MoO2Br2 adsorbed on Mo(110) precovered with 14.3 Al per nm², 1.12 nm² cell
functional: optB88-vdW//rev-vdW-DF2
remark: the same calculation in rev-vdW-DF2 missed its lab check on clean surfaces; an adsorbed state may be short-lived; it may split as it lands
adsorption energy (negative if bound): -3.94 eV
change in adsorption energy from the clean surface (positive if weaker): 1.44 eV

CaF₂ in No. 225, Cr interstitial, at the lowest point of the migration energy curve
functional: r²SCAN
remark: an unsure charge correction; not checked against measurements
relaxation volume (charge +3, Fermi level at the valence band top): 33.4 Å³
relaxation volume (charge +3, Fermi level at the conduction band bottom): 65.6 Å³

AlNi₃ in No. 221, Br interstitial, ground-state configuration, Br in 6-fold Ni coordination, matrix Ni forced out of lattice positions, gaseous Br₂ as bromine reservoir
functional: RPBE on rescaled r2SCAN geometries
remark: not checked against measurements; run without spin, though r2SCAN would give the crystal moments; the small cell strains the interstitial, raising its energy
solution energy (without zero-point energy): 5.53 eV
solution energy (with zero-point energy from r2SCAN): 5.57 eV

bare RuAl(110) surface, C atom (bonded to H, 2 C and Co; one of 4 alike) of intact adsorbed CoCp2, θ = 1.00 nm⁻²
functional: r2SCAN ΔSCF on r2SCAN+rVV10 geometries
remark: not checked against measurements; partly dissociated, with a bond stretched by over 18%; may be in another magnetic state; at best metastable, as a reacted form is lower
core-level C 1s binding-energy shift (relative to C bonded to 4 H in gaseous CH4, after adding the adsorbate-free surface's work function): -2.20 eV
initial-state part of the C 1s shift (relative to C bonded to 4 H in gaseous CH4, after adding the adsorbate-free surface's work function): 2.04 eV
final-state (screening) part of the C 1s shift (relative to C bonded to 4 H in gaseous CH4, after adding the adsorbate-free surface's work function): -4.24 eV

luzonite AlGa₃As₄ in No. 215, K interstitial, atomically ordered alloy
functional: DD-RSH-CAM
remark: this charge state isn't settled
distance from the K atom to its nearest neighbour, As (charge -1): 2.85 Å

3C-SiC in No. 216, Br on the C site, defects of charge +1 at 1 × 10²⁰ cm⁻³, no scattering by free electrons or holes
functional: r2SCAN + T-matrix and Boltzmann transport
remark: this method missed its lab check on dopants that give free carriers; the defect's scattering is probably a little low; may not be converged in the phonon mesh
lattice thermal conductivity at 200 K: 275 W/(m K)
lattice thermal conductivity at 400 K: 162 W/(m K)
lattice thermal conductivity at 600 K: 117 W/(m K)

CH₃OH/Rh(211) with 1.7 acac nm⁻² preadsorbed, 1.78 nm² cell, acac: acetylacetonate
functional: rev-vdW-DF2
remark: this method missed its lab check on clean surfaces
adsorption energy (negative if bound): -1.07 eV

beta-Ga₂O₃, complex of F on the O site and Fe on the Ga site, charge 0, spin 2, on the O site with 3 Ga at a mean 1.91 Å and the Ga site with 6 O at a mean 2.00 Å, about C1 symmetry, nucleus: O with 3 Ga at 1.86 to 2.01 Å and 1 Fe at 2.19 Å, 2.19 Å from the atom with the most spin, mean of 2 alike
functional: r2SCAN on HSE06 geometries
remark: the sign means little, as η is near 1
quadrupole coupling eQVzz/h of ¹⁷O: -3.00 MHz

BN in No. 216, Mn interstitial migration, path: the lowest for long-range travel, charge +2
functional: r²SCAN
remark: a change of spin could lower the barrier; not checked against measurements
migration barrier: 2.78 eV

diamond cubic Si in Fd-3m, Au on Si's site next to interstitial vanadium (V, which isn't a vacancy), charge +1, spin 1/2, about C2v symmetry, nucleus: Si with 4 Si at 2.36 to 2.37 Å, 7.07 Å from the atom with the most spin, mean of 2 alike
functional: DD-PBE0 on HSE06 geometries
remark: the ground state is unsure; may be spin-contaminated
net spin on the atom (in its Voronoi cell): -0.032 electrons

hydroxylated (0001) slab of hexagonal La₂O₃ (OH coverage: 10.0 nm⁻²), C atom (in C9H24N3Zr; bonded to 3 H and N; one of 3 alike) of the adsorbed product of the step O-H* + Zr(NEtMe)4 → O-Zr(NEtMe)3* + HNEtMe, θ = 0.83 nm⁻²
functional: r2SCAN+rVV10
remark: one of several forms of this termination; the surface is metastable, as it has a lower form; the product may have lower forms
shortest bond length C-H: 1.09 Å
longest bond length C-H: 1.10 Å
bond length C-N: 1.45 Å
height above the adsorbate-free surface's top heavy atom: 2.6 Å

Ge, Ti interstitial, at the measured lattice, charge +2, spin 1, about C3v symmetry, nucleus: Ti with 10 Ge at 2.57 to 2.93 Å, part of the defect and with the most spin
functional: HSE06
net spin on the atom (in its Voronoi cell): 1.500 electrons
net s spin on the atom (in its PAW sphere): 0.012 electrons
net p spin on the atom (in its PAW sphere): 0.014 electrons
net d spin on the atom (in its PAW sphere): 1.277 electrons

a free-standing (001) film of 6 cation layers cut from polar orthorhombic (Pca21) HfO2, polar axis c, 1×2 cell, with 1 × (O²⁻ added on the positive face and O²⁻ taken off on the negative face) per 52 Å² cell
functional: r2SCAN+rVV10
remark: not checked against measurements; it may have no barrier to the lower form; only metastable
surface energy (mean of both faces): 2.34 J/m²
energy relative to the bulk monoclinic (P21/c) phase: 682.1 meV per cation
energy above the lowest structure found for this film: 48 meV per cation
vacuum level at the polarization's positive face minus that at its negative face: -0.53 eV

bare tetragonal SrTiO3(001), TiO2-ended, ordered monolayer of the carboxylic acid C9H18O2 (R-COOH → RCOO* + H*, R = octyl, H* on a surface anion), 3.3 molecules per nm², 1 per cell
functional: optB88-vdW on rev-vdW-DF2 geometries
remark: this kind of calculation missed its lab check; such changes were mostly too negative
change in work function on coating (the step in the vacuum level, with no band bending): -0.95 eV

amorphous SiO2 with 4.1 OH per nm², band of the skeletal bend at N bonded to two C and Hf (mixed with the skeletal bend at Hf bonded to two N and two O; one mode per cell) at the reacting site before the step O-H* + (O)2Hf(NEtMe)2* → (O)3Hf(NEtMe)* + HNEtMe (earlier: Hf(NEtMe)4 binds at O-H and loses NEtMe as HNEtMe, then the grafted group loses NEtMe as HNEtMe to another O-H), 1.5 nm² cell
functional: r2SCAN+rVV10
remark: one small patch, and a learned potential made the glass
share of the named motion in the band: 40 %

F-terminated α-Al₂O₃(0001) (10.2 F/nm²), reaction Al(NH2)2* + F* → Al vacancy + AlF(NH2)2(g) at a top Al atom (originally bonded to 3 F and 3 O), with surface reconstruction, 1.37 nm² surface cell
functional: RPBE//r2SCAN+rVV10
remark: not checked against measurements; the surface has many rebuilt forms, and lower ones may exist
desorption energy of the etch product: 4.18 eV

polar orthorhombic (Pca21) Hf0.5Zr0.5O2 with Zn on 6.25% of the cation sites and W on 6.25% of the cation sites, stress-free, one quasi-random Hf14Zr14Zn2W2O64 cell, single domain, axis 1 the long one and 3 along the polarization as counted from fluorite
functional: HSE06
remark: not checked against measurements
piezoelectric constant e33: -1.56 C/m²
piezoelectric constant e31: -2.90 C/m²
piezoelectric constant e32: -1.80 C/m²
piezoelectric constant e15: -0.46 C/m²
piezoelectric constant e24: 0.54 C/m²

ZrHfO₄ in No. 7, complex of Ga on the Hf site and La on the Hf site, polar orthorhombic phase, Hf and Zr in alternate (001) planes, charge -2, atom: O with 2 Zr at 2.02 to 2.21 Å and 1 Hf at 2.06 Å, 2.9 Å from the defect
functional: r²SCAN
Bader charge of O (ground state): -1.30 e
change in the Bader charge of O (from the perfect crystal): 0.05 e

the reaction CF3C(O)2CC(CF3)O* → CC(CF3)O* + CF3C(O)O* on Ir(100)
functional: r2SCAN+rVV10//rev-vdW-DF2
remark: not checked against measurements
reaction energy (each species adsorbed separately): -0.47 eV

thermal ALD of Ru on Ru(0001) from RuH2(PF3)4, then NH3, then H2, doses: 10 Pa for 2 s then 100 Pa for 10 s then 100 Pa for 10 s, with 5 s purges
functional: a mean-field microkinetic model on r2SCAN+rVV10//rev-vdW-DF2 (worse than guessing on published processes)
remark: this model missed its lab check; unlimited, CVD-like growth from an endless supply of gas, with solid Ru2P favoured; the precursor alone deposits more if its residues can form a compound
net Ru growth per cycle (400 °C): 0.44 atoms/nm²

Zn₃MgSe₄ in No. 215, Ru on the Mg site, atomically ordered alloy
functional: HSE06
zero phonon line (hole capture at charge -1): 1.98 eV
relaxation energy (hole capture at charge -1): 0.21 eV
mean phonon energy (hole capture at charge -1): 23 meV
lower bound on the Huang Rhys factor (hole capture at charge -1): 9.0
classical barrier to nonradiative capture (hole capture at charge -1): 3.75 eV
emission peak if radiative (hole capture at charge -1): 1.77 eV

HfO2/SiO2 on Si(001), added S atom (bonded to 1 H at 1.34 Å and 1 Si at 2.13 Å with an angle of 97°; 0.4 Å into the amorphous SiO2 from the Si/SiO2 interface at the channel's upper face) at a Si dangling bond (backed by two Si and one O) with added SH (charge 0; at the Si/SiO2 interface at the channel's upper face) in a stack
functional: PBEsol ΔSCF on HSE06 geometries
remark: atoms' shifts narrowly missed their lab check; one small model of the interface
core-level S 2p3/2 binding energy (from the valence band maximum of Si, calibrated to one measured line): 162.23 eV

H₃PO₄-facilitated rupture of the Si–N linkage SiF₂-NH by H2O in a cyclic SiF₂NH(SiH₂NH)₃ cluster model of silicon nitride under aqueous conditions, associative pathway, 3 additional explicit waters, etchant concentration 1 mol/L
functional: r2SCAN-D4/SMD//B3LYP-D4
remark: this method missed its lab check; the change with temperature is unreliable; ωB97M-V's Si-N barriers are far below those from measured etch rates
log10 of the Eyring rate per bond in s⁻¹ (80 °C, 1 mol/L of etchant): 1.6
log10 of the Eyring rate per bond in s⁻¹ (160 °C, 1 mol/L of etchant): 3.7

ZnO, complex of Ag on the Zn site and Mg on the Zn site, charge +1, spin 1, about C1 symmetry, nucleus: Ag with 4 O at 2.08 to 2.13 Å, part of the defect and with the most spin
functional: PBEsol on HSE06 geometries
net spin on the atom (in its Voronoi cell): 0.500 electrons